formula & symmetry & method & result \\
\hline
orthorhombic hafnium monoboride & Cmcm & PBEsol & logarithmic mean energy of the phonons that couple 24.6 meV; London penetration depth without defects 46 nm; coherence length without defects 3131 nm; product of λ and the phonons' mean square energy 484 meV² \\
cubic LuScAl$_{2}$ & Fm-3m & PBEsol & logarithmic mean energy of the phonons that couple 14.9 meV; product of λ and the phonons' mean square energy 99 meV² \\